Calculated properties

H-covered 4H-SiC(11-20), reaction CH4(g) + H* → CH3* + H2(g) (exchange with a surface group; the two bonds swap partners) at a surface Si atom, 1.07 nm² cell | HSE06-D3(BJ)//r2SCAN+rVV10 with a ωB97M-V cluster correction (remark: not checked against measurements) | E_ads before reaction (negative = bound): -0.15 eV | E_rxn (non-interacting reactants to non-interacting products): 0.28 eV | pre-desorption reaction energy E_rxn (vs. separated reactants): 0.22 eV | volatile by-product desorption energy: 0.06 eV